Formula & System & Theory & Remark & Energy of the transition state relative to the neutral passivated site alone [eV] & Energy of the final state relative to the neutral passivated site alone [eV] \\
\hline
threefold As with two Ga and one As neighbour, carrying a dangling bond, near the interface of Al$_2$O$_3$ on As-terminated GaAs(001) & 1.6 Å into the GaAs from interface 2, the lower As-terminated (001) face of GaAs against Al2O3, total charge 0, reaction: As-H → H in one of that atom's back bonds & DFT-HSE06 & one path at one site in one model; the bonds that change differ from those named; not checked against measurements & 0.89 & -0.33 \\